First-principles data

BaLaLuBe<sub>2</sub>O<sub>6</sub> (Cm) was studied in r²SCAN, where its magnetic moment equals 0.0 μB per atom.
Within GGA-PBE, Fe2RuSi2 (C2/m) is found to have a mean atomic volume of 12 Å3/atom.
CdMnS<sub>2</sub> (R3m) was studied in HSE, where its magnetic moment equals 0.0 μB per atom.
Within r2SCAN+rVV10, RuTcI<sub>6</sub> (R3) is found to have an E<sub>f</sub> of -0.2 eV atom⁻¹.
Within r²SCAN, KAg<sub>4</sub>F<sub>4</sub> (Cmmm) is found to have a mean atomic volume of 16 Å3/atom.
Within r2SCAN+rVV10, ScSn<sub>2</sub>TaO<sub>6</sub> (Pc) is found to have a mean atomic volume of 14 Å3/atom.
Within r2SCAN+U+rVV10, MnBr2 (Pbcn) is found to have an E<sub>f</sub> of -1.2 eV atom⁻¹. Experiment gives MnBr2 (P-3m1) a formation enthalpy of -379.4 kJ/mol, or -1.311 eV/atom (298 K).
Within r2SCAN+rVV10, Na<sub>3</sub>Ni<sub>11</sub>Co<sub>3</sub>O<sub>28</sub> (P1) is found to have an E<sub>f</sub> of -1.2 eV atom⁻¹.
Ba<sub>3</sub>InS<sub>4</sub>Cl (I4/mcm) was studied in GGA-PBE, where its theoretical density equals 4.42 g/cm3, its energy relative to competing phases equals 12 meV atom⁻¹ and its cohesion energy equals 4.21 eV atom⁻¹.
TaVF<sub>7</sub> (R3) was studied in r2SCAN+U, where its mean atomic volume equals 13 Å3/atom.
Within GGA-PBE, Nb<sub>3</sub>Ru<sub>5</sub>B<sub>2</sub> (P4/mbm) is found to have a calculated energy gap of 0.0 eV.
Na<sub>5</sub>LiSi<sub>2</sub>O<sub>7</sub> (P1) was studied in r²SCAN, where its magnetic moment equals 0.0 μB per atom.
α-BaZr(PO4)2 (C2/m) was studied in r²SCAN, where its rigidity modulus equals 36.2 GPa and its tensile modulus equals 91 GPa.
KCuS (Pnma) was studied in r2SCAN+rVV10, where its mean atomic volume equals 29 Å3/atom.
Within a learned potential, harmonic, on a structure that the potential relaxed and DFT didn't, C<sub>7</sub>H<sub>12</sub>N<sub>2</sub>Cl<sub>2</sub> (Cmcm) is found to have a wavenumber of the lowest-lying q = 0 optical phonon computed with an ML potential (negative for an unstable mode) of -179 cm^-1, a highest zone-centre mode wavenumber from an ML force field neglecting LO/TO splitting of 3212 cm^-1, a lowest phonon frequency at cell-doubling wavevectors from a machine-learning potential (negative if imaginary) of -181 cm^-1, a largest imaginary phonon frequency from a machine-learning potential (given as negative, 0 if none) of -181 cm^-1 and a highest phonon frequency from a machine-learned interatomic potential of 3212 cm^-1.
Within rev-vdW-DF2, BaPbO<sub>2</sub> (Cc) is found to have a mean atomic volume of 20 Å3/atom.
Within r²SCAN, Sc3HfGeSi7 (Pmm2) is found to have a compression modulus of 99 GPa.
YPtAl (Pnma) was studied in GGA-PBE, where its E<sub>f</sub> equals -1.2 eV atom⁻¹.
Tl<sub>2</sub>Sb<sub>2</sub>S (R3m) was studied in r2SCAN+rVV10, where its E<sub>f</sub> equals -0.2 eV atom⁻¹.
Within r2SCAN+rVV10, KZrSe<sub>2</sub> (R-3m) is found to have an E<sub>f</sub> of -1.6 eV atom⁻¹.
Within r²SCAN, ScSBr (Pmmn) is found to have a calculated minimum direct energy gap of 2.48 eV.
BiHfTaS<sub>6</sub> (R3) (start: r²SCAN) was studied in G₀W₀@r2SCAN, where its min. E<sub>g</sub>^dir (G0W0, r2SCAN start) equals 2.27 eV and its G₀W₀/r²SCAN gap difference E<sub>g</sub>(direct) − E<sub>g</sub>(fundamental) equals 0.16 eV.
CaCu<sub>3</sub>V<sub>4</sub>O<sub>12</sub> (Im-3) was studied in r²SCAN, where its compression modulus equals 237 GPa.
Within a learned potential, on a structure that the potential relaxed and DFT didn't, Li<sub>2</sub>Ag<sub>2</sub>Bi<sub>2</sub>NiO<sub>8</sub> (P2/m) is found to have a volume after relaxation with a machine-learning interatomic potential instead of DFT of 14.70 Å3/atom, a ΔE<sub>f</sub> with both energy and relaxation from an ML potential instead of DFT of -1.030 eV atom⁻¹ and an energy relative to competing phases from a machine-learning potential, on a geometry optimized with the potential but not with DFT of 72 meV atom⁻¹.
Mg2PtSi (F-43m) was studied in r²SCAN, where its E<sub>f</sub> equals -0.4 eV atom⁻¹.
Within HSE, TcSBr (I-4m2) is found to have a calculated minimum direct energy gap of 1.21 eV.
Within GGA-PBE, NiPdPt (Pmmm) is found to have a largest local moment of 0.86 Bohr magnetons, a μ_0M_s of 0.40 T, a Fermi-level spin polarization magnitude of 60 % and a magnetic energy difference ΔE = E<sub>other</sub> − E<sub>FM</sub> (lowest-energy other order) of 54 meV per magnetic atom.
ScGeTe (P4/nmm) was studied in GGA-PBE, where its magnetic moment equals 0.0 μB per atom.
Within r²SCAN, KCuPd<sub>2</sub>O<sub>4</sub> (P4<sub>2</sub>/mmc) is found to have a theoretical density of 6.77 g/cm3, a cohesion energy of 3.81 eV atom⁻¹ and a DOS at E<sub>F</sub> of 0.127 per eV per atom.
Within r2SCANh, Ag<sub>2</sub>GaBS<sub>4</sub> (I-4) is found to have a calculated energy gap of 2.8 eV.
CsOs(PO<sub>4</sub>)<sub>2</sub> (P-3) was studied in r²SCAN, where its magnetic moment equals 0.0 μB per atom.
Within r²SCAN, Al3Nb6O11 (P-3m1) is found to have an E<sub>f</sub> of -2.5 eV atom⁻¹.